Calculated properties

1. a regular Si-O bond near the interface of amorphous Al2O3 on amorphous SiO2, 0.4 Å into the amorphous Al2O3 from interface 1, total charge 0, reaction: Si-O + H2 → Si-H + H-O: RPBE (remark: one path at one site in one model; more than one step, with one saddle converged; not checked against measurements) energy at the top of the minimum-energy path relative to the unreacted neutral site and isolated H2 3.10 eV
2. normal Si-N bond in the near-interface region of the Si2N2O/Si(001) stack, 2.2 Å into the amorphous Si2N2O from interface 1, total charge 0, reaction: Si-N + H2 → Si-H + H-N: DFT (r2SCAN) (remark: one path at one site in one model; the top is that of the reactants' approach, before the bond breaks; not checked against measurements) energy at the top of the minimum-energy path relative to the unreacted neutral site and isolated H2 1.60 eV
3. single oxygen vacancy near the interface between (100)-oriented orthorhombic HfO2 and the amorphous SiO2 beneath it, 3.0 Å into the orthorhombic HfO2 from interface 1, total charge 0, reaction: among the atoms of the O vacancy + H2, a step that breaks Hf-H and forms Hf-H and Hf-H: RPBE (remark: one path at one site in one model; a more direct path may be much lower; a doubtful saddle; no saddle lies above both ends; not checked against measurements) energy at the top of the minimum-energy path relative to the unreacted neutral site and isolated H2 -0.07 eV
4. regular Hf-O bond near the interface of HfO2 on In-terminated InAs(001), 3.2 Å into the amorphous HfO2 from interface 1, the upper cation-terminated (001) face of InAs against HfO2, total charge 0, reaction: among the atoms of Hf-O + H2, a step that breaks In-O, In-O, O-Hf, O-Hf, Hf-O and H-H and forms In-O, In-H, O-Hf, O-H, O-Hf, Hf-O and Hf-O: DFT (r2SCAN) (remark: one path at one site in one model; a more direct path may be much lower; not checked against measurements) energy at the top of the minimum-energy path relative to the unreacted neutral site and isolated H2 1.14 eV
5. O-vacancy defect near the interface between Al2SiO5 and GaN(0001), 1.1 Å into the amorphous Al2SiO5 from interface 2, the N face, (000-1), of GaN against Al2SiO5, total charge 0, reaction: among the atoms of the O vacancy + H2, a step that breaks Al-Si and H-H and forms Al-H, Al-H, Al-H, O-Si and Si-H: HISS (remark: one path at one site in one model; a more direct path may be much lower; not checked against measurements) energy at the top of the minimum-energy path relative to the unreacted neutral site and isolated H2 2.22 eV
6. normal Ga-O bond in the near-interface region of HfO2 on GaN(0001), 0.0 Å into the GaN from interface 1, the Ga face, (0001), of GaN against HfO2, total charge 0, reaction: among the atoms of Ga-O + H2, a step that breaks O-Hf, O-Hf, Hf-O, Hf-O, Hf-H, Hf-O, O-Hf and H-H and forms O-H, O-Hf, Hf-O, O-Hf, Hf-O, Hf-O, Hf-H and Hf-O: DFT (r2SCAN) (remark: one path at one site in one model; a more direct path may be much lower; may include a change elsewhere in the stack; the top is that of the reactants' approach, before the bond breaks; not checked against measurements) energy at the top of the minimum-energy path relative to the unreacted neutral site and isolated H2 1.05 eV